Simulation summary

compound & symmetry & case & theory & remark & result \\
\hline
tantalum vanadium germanide (TaV2Ge2) & P4/mbm, no. 127 & - & DFT-PBEsol & doubtful: two programs disagree under PBEsol & 589 nm extinction coefficient 3.117 \\
hafnium zirconium niobium nitride (Hf3Zr2NbN6) & P3m1, no. 156 & - & SOGGA11 & - & density of states within about 0.4 eV of the Fermi energy 0.280 states/eV per atom \\
Cs2KHfOF5 & I4mm & - & DFT (LDA) & - & average electron effective mass 0.47 m0 \\
C28H16N2 & C2/c, no. 15 & P = 4.5 GPa & rVV10 & - & maximum distance from N to its first-shell neighbors 1.347 angstrom; change in cell volume -15.92 % \\
Fe8PtNi intermetallic & P3m1, no. 156 & - & DFT-r2SCAN & - & mass per unit volume 9.300 g/cm3; mean nearest-neighbour distance 2.564 angstrom; unit-cell edge length a 2.585 angstrom; c 21.62 angstrom; mean bond length between the Pt site and its 12 nearest neighbours 2.639 angstrom \\
Y3Co7Pd2 intermetallic & R-3m, no. 166 & - & DFT-PBEsol & - & magnetization M 0.67 μB per atom \\
O2 S1 & Aea2, no. 41 & P = 1.5 GPa & PBEsol+D3(BJ) & - & hole effective mass m_h* harmonically averaged over directions 1.726 m0 \\
vanadium iron gallium nitride (V2FeGaN) & P4/mmm, no. 123 & - & PET-OMat-S (machine-learned potential) & - & formation energy from the elements -0.52 eV atom⁻¹ \\
Sr2ZrSnO6 & C2/m & on the lattice of Sr2ZrTiO6 & DFT-PBEsol & - & Hill shear modulus 72.71 GPa; E_Hill 194.7 GPa; Poisson's ratio (Voigt–Reuss–Hill average) 0.339; polycrystalline longitudinal sound velocity 6.898 km/s; polycrystalline transverse sound velocity 3.403 km/s \\
Cu5S & C2/m & - & DFT-PBEsol & - & softest optical mode frequency at q = 0 (negative if unstable) -86.71 1/cm \\
TaRuCoAl intermetallic & Pmmm, no. 47 & - & DFT-PBEsol & - & unit-cell edge length a 3.063 angstrom; cell length b 4.194 angstrom; c 4.249 angstrom; mass per unit volume 11.19 g/cm3; mean nearest-neighbour distance 2.597 angstrom \\
Ag2Ga2Se3S & Fmm2 & on the lattice of In2Ga2Se3S & DFT-r2SCAN & - & mean nearest-neighbour distance 2.462 angstrom; mean bond length between the Ag site and its 10 nearest neighbours 3.290 angstrom \\